First-principles data

MnP-type PtGe, (010) slab, t_film = 5.5 Å; PBEsol; surface energy 1.39 J/m²
hexagonal MoIr [P-6m2], (11-20) slab, t_film = 8.3 Å; PBEsol; surface energy 3.42 J/m²
trigonal MgZn2S2Se [P3m1], (11-20) slab, t_film = 5.9 Å; PBEsol+D3(BJ) (remark: doubtful: it includes the strain energy of another functional's geometry); surface energy 0.86 J/m²
rutile WO2 [P42/mnm], (100) surface, 7.5 Å film; PBE; surface energy 1.55 J/m²
monoclinic PbSn2O3 [P2_1/m], (010) slab, t_film = 5.9 Å; PBEsol; surface energy 0.49 J/m²
chalcopyrite ZnSnP2 [I-42d], (110) slab, t_film = 7.9 Å; SevenNet-0 (machine-learned potential); surface energy 0.54 J/m²
orthorhombic TiAl2 [Cmmm], (100) slab, t_film = 7.8 Å; LDA (remark: doubtful: it includes the strain energy of another functional's geometry); surface energy 2.03 J/m²
orthorhombic Mg3NiC4 [Immm], (010) slab, t_film = 8.6 Å; r²SCAN (remark: doubtful: it includes the strain energy of another functional's geometry); surface energy 0.97 J/m²
Ti3Pt3Ge2Si [P3m1], (11-20) surface, 6.3 Å film; PBE; surface energy 1.95 J/m²
orthorhombic PdSi [Pmmn], (001) slab, t_film = 10.0 Å; PET-OMAD-S (machine-learned potential); surface energy 1.20 J/m²
NiB [Cmcm], (001) surface, 5.9 Å film; LDA (remark: doubtful: it includes the strain energy of another functional's geometry); surface energy 3.00 J/m²
ZB InP, (110) slab, t_film = 16.6 Å; PBEsol+D3(BJ) (remark: doubtful: it includes the strain energy of another functional's geometry); surface energy 0.94 J/m²; vs experiment: surface energy 0.86 J/m² ((110) face, fracture surface energy)
trigonal InAlSb2 [P3m1], (11-20) slab, t_film = 11.2 Å; RPBE (remark: doubtful: it includes the strain energy of another functional's geometry); surface energy 0.26 J/m²
trigonal Ge2SbAuTe5 [P3m1], (11-20) slab, t_film = 4.2 Å; PBE; surface energy 0.09 J/m²
trigonal Co2AlPb2 [P-3m1], (10-10) slab, t_film = 10.4 Å; PBE+rVV10L (remark: doubtful: it includes the strain energy of another functional's geometry); surface energy 1.55 J/m²
MgO [Fm-3m], (110) surface, 6.0 Å film; LDA (remark: doubtful: it includes the strain energy of another functional's geometry); surface energy 2.41 J/m²; vs experiment: MgO (Fm-3m): mean surface energy 1.04 J/m² (powder, smoke particles, heat of solution)